Calculated properties

1. (-111) face of β-ZrF4, ligand transfer F* + Al(CH3)3 → CH3* + AlF(CH3)2, which hands CH3 to a top Zr atom (originally bonded to 6 F), periodic surface cell, 1.80 nm² in area: transition-state theory on HSE06-D3(BJ)//r2SCAN+rVV10 (remark: r2SCAN+rVV10 missed its lab check on barriers; a higher saddle may lie on the way; a lower path may exist; the products lie above the transition state) log10 of the rate of crossing the barrier in s⁻¹ (from the gas at 1 Torr, per free site, 150 °C) 4.8, log10 of the rate of crossing the barrier in s⁻¹ (from the gas at 1 Torr, per free site, 250 °C) 3.8, log10 of the rate of crossing the barrier in s⁻¹ (from the gas at 1 Torr, per free site, 350 °C) 3.2, log10 of the rate constant of crossing the barrier in s⁻¹ (from the adsorbed state, 150 °C) 8.4, log10 of the rate constant of crossing the barrier in s⁻¹ (from the adsorbed state, 250 °C) 9.2, log10 of the rate constant of crossing the barrier in s⁻¹ (from the adsorbed state, 350 °C) 9.7
2. an intermediate of the gas-phase ligand exchange NbI5 + BCl3 → NbClI4 + BCl2I, singlet, with both the old and the new bonds: ωB97X-D3(BJ) entropy at 298 K and 1 bar relative to the separated reactants -165.6 J/(mol K), total Hirshfeld charge on the first reactant's atoms 0.22 e